{"compound": "erbium-doped TiO2 anatase (2 Er in place of titanium and 1 vacant oxygen site in 8 formula units)", "system": "lowest arrangement found, stress-free, space group P1", "method": "GGA-PBEsol", "remark": "not checked against measurements; the anatase cell is probably only metastable; the anatase cell is partly reconstructed", "lowest zone-center optical phonon (23-atom cell, no LO-TO splitting) [cm-1]": 61, "highest zone-center optical phonon (23-atom cell, no LO-TO splitting) [cm-1]": 918}